At the r2SCAN+SOC level, the (11-20) surface of HfTaSi2C4 (space group P3m1) (8.1 Å film) shows a vacuum work function of 3.43 eV.

According to DFT (LDA), NbNiPZr(010) (space group P21/m) (7.1 Å film) has a vacuum work function of 4.06 eV.

According to DFT (r2SCAN), a (010) thin film of InNb2Ti2 (about 11 Å thick (on the ordered crystal's own axes), with Sn for the outermost In) (remark: doubtful: the cell isn't fully relaxed) has a vacuum work function of 4.17 eV.

At the DFT (PBEsol) level, a (001) thin film of MoTa (about 11 Å thick ({110} on the underlying cubic axes)) shows a vacuum work function of 4.80 eV.

At the DFT (r2SCAN) level, tellurium-site chlorine (Cl_{Te}) (next to 1 Pt and 2 V) in a sheet of PtTe6V2 (1 in 18) (remark: doubtful) shows a vacuum work function of 5.12 eV.

At the DFT (r2SCAN) level, GePd2Sc2(100) (space group C2/c) (8.5 Å film) shows a vacuum work function of 3.18 eV.

At the HSE12s level, Co3GeY2(10-10) (space group P63/mmc) (13.4 Å film) (remark: doubtful: the cells may be in different spin or electronic states, so their differences needn't come from the stated change) shows a vacuum work function of 2.91 eV.

At the hybrid DFT (HSE06) level, Ni3Ta2(100) (space group P4/nmm) (7.8 Å film) shows a vacuum work function of 4.12 eV.

At the DFT (r2SCAN) level, BaBiGePt2(100) (space group P21/m) (14.3 Å film) shows a vacuum work function of 3.57 eV.

At the DFT (PBEsol) level, the (11-20) surface of Fe4Ni3 (space group R3m) (4.9 Å film) shows a vacuum work function of 4.35 eV.

According to r2SCAN+SOC, HfZnZr4(110) (space group P4/mmm) (8.9 Å film) has a vacuum work function of 3.96 eV.

According to DFT (PBEsol), Hf2MgS4(001) (space group C2/m) (11.0 Å film) has a vacuum work function of 4.92 eV.